DFT results

Calculations on AgBa2B2O6 (space group C2/m, monoclinic) with SevenNet-l3i5 (machine-learned potential) yield a lowest optical phonon at the zone centre (negative if imaginary) of 80.57 cm⁻¹.
With TASK, we obtain for Zn3MgSTe3 (space group Amm2, orthorhombic) a computed band gap of 1.79 eV.
Calculations on SnPbLi2 (space group F-43m, cubic) with HSE06 yield a density of states within about 0.2 eV of the Fermi level of 0.298 states/eV per atom and a mean Fermi velocity of 6.859 10⁵ m/s.
With LAK, we obtain for InAlB2N4 (space group I-42m) a mean electron mass of 0.33 electron masses.
Calculations on PdCs2H6 (space group Fm-3m, cubic) with PBEsol (remark: doubtful) yield a hole mass (harmonic mean over directions) of 1.780 m_e.
With PBEsol, we obtain for Al6CuNiIr2 (space group Amm2, orthorhombic) (at 10 GPa) a density of states within about 0.2 eV of the Fermi level of 0.320 states/eV per atom.
With r²SCAN+rVV10, we obtain for Nb4TaAs5 (space group R-3m, rhombohedral) (at 6 GPa) a density of states within about 0.2 eV of the Fermi level of 0.808 states/eV per atom.
Experiment gives unstrained MnS2 (pyrite, Pa-3) an ordered moment of 5 μB (for Mn). Calculations on MnS2 (manganese disulfide) (space group P6_3mc, hexagonal) (-3.6% biaxial strain in the (0001) plane) with HSE06 yield a largest spin moment on one atom of 3.271 μB.
With r2SCAN, we obtain for V2BiF9 (space group P321, trigonal) an energy of formation of -3.02 eV per atom.
With PET-OMat-S (machine-learned potential), we obtain for SnCs2BrI3 (space group I4mm, tetragonal) an energy of formation of -1.31 eV per atom.
With BEEF-vdW, we obtain for TaSiSe2 (space group P6_3/mmc, hexagonal) a volume of 21.9 Å³ per atom.
With r²SCAN-L, we obtain for Ni5Co (space group P4/mmm, tetragonal) (+1.5% biaxial strain in the (001) plane) a net moment of 0.82 μB per atom.